Computed values

According to RPA@r2SCAN, V3Cr3W2 (C2) has an energy of mixing ΔE_mix (reference states: V3W and Cr3W, both in space group Immm) of -56.53 meV per atom.